1. beta-silicon nitride, Ge_Si-V_Si associate, charge -1, spin 1/2, about C1 symmetry, nucleus: N with 1 N at 1.48 Å, 1 Si at 1.76 Å and 1 Ge at 1.80 Å, part of the defect, 4.04 Å from the atom with the most spin: PBEsol on HSE06 geometries ¹⁴N isotropic hyperfine coupling constant -0.14 MHz, ¹⁴N anisotropic hyperfine constant b (A∥ = a + 2b) 0.07 MHz, net unpaired spin inside the atomic Voronoi polyhedron 0.000 electrons
2. Si vacancy with added 2 H near the interface of SiO2 on Si(001) (model 3), 3.4 Å into the Si from interface 1: TASK (remark: one site in one model; shallow levels aren't counted) energetically favored charge state with E_F at the VBM of silicon 0.00 e, stable defect charge at the n-type limit of the Si gap (E_F = E_CBM) -1 e
3. amorphous InGaZnO4 quenched at 270 K/ps, O atom (bonded to 1 In, 1 Ga and 1 Zn; 1.53 Å from the defect) at interstitial H (charge +1; as a hydroxyl; nearest metals In at 2.4 Å, In at 2.6 Å, Zn at 2.8 Å, Zn at 2.8 Å and Ga at 2.8 Å): HSE06 on r²SCAN geometries (remark: such values missed their lab check; a learned potential made the glass) NQCC C_Q for ¹⁷O 2.08 MHz
4. SiH3(NiPr2) adsorbate on a distorted, bare cubic TaN(100) slab, coverage 0.65 per nm², intact: r²SCAN+rVV10 (remark: this method missed its lab check; the thin slab distorts; the surface is metastable, as it has a lower form; at best metastable, as a reacted form is lower in r2SCAN+rVV10) adsorption energy (negative if bound) -2.01 eV
5. SiI4 adsorbed on the silicon-terminated (112) face of tetragonal MoSi2 already carrying 7.3 silicon adatoms per square nanometer, 1.24 nm² cell: rev-vdW-DF2 (remark: the search may have missed a lower arrangement of the layer) net QTAIM charge on the adsorbate -0.02 e, ΔΦ (after minus before adsorption) -0.19 eV, top harmonic vibrational frequency of the adsorbed species 385 cm⁻¹
6. bare W(110) slab, reaction Ru(dmbd)(CO)3 → Ru(dmbd)(CO)2* + CO* (Ru(dmbd)(CO)3 = tricarbonyl(2,3-dimethylbutadiene)ruthenium), 1.13 nm² cell: r²SCAN+rVV10 Ru–C separation at the saddle point for the bond that breaks 2.64 Å, lower bound on the saddle-point imaginary frequency 97 cm⁻¹
7. In-Ga-O in the amorphous phase (In:Ga at. ratio 1:5), O atom (bonded to 2 In and 2 Ga; 3.51 Å from the defect) at an O vacancy holding one H (charge +1; as H on metal; the missing O was bonded to 3 Ga; nearest metals Ga at 1.9 Å, Ga at 2.1 Å, Ga at 2.3 Å, In at 3.0 Å and Ga at 3.4 Å): LAK on r²SCAN geometries (remark: such values missed their lab check; a learned potential made the glass) NQCC C_Q for ¹⁷O 1.75 MHz
8. bare monoclinic ZrO2(-111), surface Zr atom (bonded to 6 O, and to Cl of the adsorbate; 1.3 Å below the adsorbate-free surface's top heavy atom; one of 3 alike) beside reacted SiH2Cl2 (split into ClH2Si (on O and Zr) and Cl (on Zr)), coverage 0.75 per nm²: r²SCAN ΔSCF on r²SCAN+rVV10 geometries (remark: its lab check passed, but had no case like this; other products may be lower; less sure for a transition metal in a compound) Zr 3d5/2 CLS relative to the substrate component 0.07 eV, initial-state contribution to the substrate-referenced zirconium 3d5/2 binding-energy shift 0.05 eV, final-state (screening) contribution to the Zr 3d5/2 binding energy shift from the substrate line 0.02 eV
9. gas-phase reaction BH2(NiPr2) → BH + HNiPr2: transition-state theory on CCSD(T)//PBE0-D3(BJ) (remark: not checked against measurements; the saddle lies below the separated products) decadic logarithm of k∞ in s⁻¹ at a temperature of 200 °C -34.8, decadic logarithm of k∞ in s⁻¹ at a temperature of 300 °C -26.3, decadic logarithm of k∞ in s⁻¹ at a temperature of 400 °C -20.3
10. amorphous In-Ga-Zn oxide (In:Ga:Zn = 1:4:1), Ga atom (with a share of the trapped electrons; neighbours O at 1.87, 1.89 and 1.93 Å; nearest metal In at 2.60 Å; 3.46 Å from the defect) at interstitial H (charge -1; as a hydroxyl; nearest metals Ga at 2.4 Å, Ga at 2.4 Å, Ga at 2.5 Å, In at 2.7 Å and In at 2.9 Å): r²SCAN ΔSCF (remark: not checked against measurements; a learned potential made the glass; metals trap two of the electrons, and in HSE06 such forms are almost never as stable as charge +1; includes a lasting rearrangement of the glass; without the cell's charged background, about 0.2 eV higher per unit of positive charge) Ga 2p chemical shift in binding energy, referenced to the average of all Ga sites in the defect-free film -0.41 eV
11. purple plague (AuAl2) (space group No. 225), N at a vacancy trap on the Al sublattice, N next to 4 Al, one Au atom moved from its own site to a site of Al, including the vacancy's formation, N taken from N2 gas, removed Al referred to the pure element: r²SCAN+rVV10 on rescaled r²SCAN geometries (remark: not checked against measurements) solution energy E_sol excluding zero-point energy 1.85 eV, zero-point-corrected dissolution energy (zero-point term from r²SCAN) 1.86 eV
12. WOF4(a) + Si(a) → WOF3(a) + SiF(a) on tetragonal WSi2(112) (Si-terminated): harmonic transition-state theory on r²SCAN+rVV10//rev-vdW-DF2 (remark: the same calculation in rev-vdW-DF2 missed its lab check on barriers) log10(k_f/s⁻¹) at 200 °C, per site at unit coverages 7.7, log10(k_f/s⁻¹) at 300 °C, per site at unit coverages 8.5, log10(k_f/s⁻¹) at 400 °C, per site at unit coverages 9.1